DFT results

* ZrSSe (P3m1), Cl substituting for Se (site 5 of 5), 1 in 15: rVV10 energy of substitution -0.90 eV
* trigonal InAl$_3$P$_2$As$_2$ (P3m1), S$_{P}$ (next to 1 Al and 3 In), 1/18 substitution: LDA (remark: doubtful: it includes the strain energy of another functional's geometry) energy of substitution -0.03 eV
* tetragonal Nb$_5$Se$_4$ (I4/m), W$_{Nb}$ (12-fold site), 1/15 substitution: r2SCAN+SOC (remark: doubtful: it includes the strain energy of another functional's geometry) energy of substitution 1.34 eV
* trigonal W$_3$MoS$_5$Te$_3$ (P3m1), Sb$_{W}$ (site 1 of 3), 1/9 substitution: LAK (remark: doubtful: it includes the strain energy of another functional's geometry) energy of substitution 4.68 eV
* tetragonal Zr$_3$GeO$_8$ (I-42m), Li$_{Ge}$, 1/4 substitution: PET-OMat-S (machine-learned potential) energy of substitution 5.98 eV
* Hf3Sb (P1), Bi substituting for Sb, 1 in 8: optB88-vdW (remark: doubtful: it includes the strain energy of another functional's geometry) energy of substitution 1.07 eV
* hexagonal Sc$_3$ZnO (P6$_3$/m), F$_{O}$, 1/6 substitution: r²SCAN energy of substitution 1.52 eV
* orthorhombic Hg$_5$Zn$_2$Te$_7$ (F222), In$_{Hg}$ (site 1 of 3), 1/10 substitution: GAM (remark: doubtful) energy of substitution -0.19 eV
* silver gallium telluride (AgGaTe2) (I-42d), Be substitutional on Ag, sublattice concentration 1/8: LDA (remark: doubtful: it includes the strain energy of another functional's geometry) energy of substitution 0.37 eV
* γ-Nb$_5$Si$_3$, Na$_{Nb}$ (8-fold site), 1/20 substitution: PET-OMat-S (machine-learned potential) energy of substitution 2.71 eV
* monoclinic BaSrTiSe$_4$ (P2$_1$/m), Zr$_{Ti}$, 1/4 substitution: r²SCAN energy of substitution -0.20 eV
* 5H-CaAlSi, Ge$_{Si}$ (site 3 of 3), 1/20 substitution: MACE-MPA-0 (machine-learned potential) energy of substitution -0.17 eV
* Fe$_2$AlB$_2$ MAB phase, Mn$_{Fe}$, 1/10 substitution: HSE06 (remark: doubtful) energy of substitution 0.39 eV
* monoclinic RbTlIn$_2$I$_4$ (P2/m), Hg$_{Tl}$, 1/4 substitution: LDA (remark: doubtful: it includes the strain energy of another functional's geometry) energy of substitution 2.07 eV
* β-Ti3Au (Pm-3n), In substituting for Ti, 1 in 24: r²SCAN energy of substitution 0.67 eV
* Hf5Te4 (I4/m), Re substituting for Hf (12-fold site), 1 in 15: PBEsol energy of substitution 1.09 eV
* monoclinic HfTiS$_2$Se$_2$ (P2/m), Sb$_{Ti}$, 1/4 substitution: rev-vdW-DF2 energy of substitution 3.48 eV
* trigonal LuPdSn (P31m), Y$_{Lu}$, 1/9 substitution: PBEsol energy of substitution -0.20 eV
* rhombohedral Rb$_3$SbF$_6$ (R3), Hf$_{Sb}$, 1/4 substitution: vdW-DF2 (remark: doubtful: it includes the strain energy of another functional's geometry) energy of substitution -4.98 eV
* D019 Ti$_3$In, Cd$_{Ti}$, 1/18 substitution: r²SCAN energy of substitution 0.53 eV
* tetragonal Ti$_2$Pt$_2$NiCuAl$_2$ (P-4m2), Ga$_{Cu}$, 1/4 substitution: optB88-vdW (remark: doubtful: it includes the strain energy of another functional's geometry) energy of substitution 0.38 eV
* Cu3Au-type TiIr$_3$, vanadium at the Ti position, 1/8 substitution: PBEsol energy of substitution 0.84 eV
* trigonal Cd$_3$Zn$_3$Se$_5$Te (P3m1), Cl$_{Se}$ (site 2 of 5), 1/15 substitution: MACE-MPA-0+D3(BJ) (machine-learned potential) (remark: doubtful) energy of substitution 0.13 eV
* orthorhombic Ga$_2$SSe$_2$ (Imm2), Te$_{Se}$, 1/18 substitution: r2SCAN+D3(BJ)+SOC (remark: doubtful: it includes the strain energy of another functional's geometry) energy of substitution 0.71 eV
* trigonal TiTaW (P3m1), Mo$_{Ta}$, 1/9 substitution: MACE-MPA-0 (machine-learned potential) energy of substitution -0.25 eV
* cubic MgTiAuAg (F-43m), Cu$_{Ag}$, 1/8 substitution: BEEF-vdW (remark: doubtful: it includes the strain energy of another functional's geometry) energy of substitution -0.11 eV
* orthorhombic Sr$_2$AuZn$_4$Sn$_3$ (C222), Co$_{Zn}$ (site 2 of 3), 1/12 substitution: HSE06 energy of substitution 0.12 eV
* monoclinic GeSe$_2$ (C2/m), Bi$_{Se}$, 1/24 substitution: r2SCAN+D3(BJ) energy of substitution 1.67 eV
* Hf2CSb (R-3m), P substituting for C, 1 in 7: HSE06 energy of substitution -0.21 eV
* orthorhombic Sr$_2$GeTe$_4$ (Ama2), I$_{Te}$ (site 3 of 3), 1/16 substitution: vdW-DF3-opt2 (remark: doubtful: it includes the strain energy of another functional's geometry) energy of substitution -0.53 eV
* Au4AgCu2Sn5 (P3m1), Pt substituting for Au (site 2 of 4), 1 in 12: HSE06 energy of substitution -1.12 eV
* monoclinic FeSeO$_3$F (P2$_1$/c), S$_{O}$ (site 1 of 3), 1/24 substitution: HSE06 (remark: not the ground state; doubtful: the cell isn't fully relaxed) energy of substitution 2.71 eV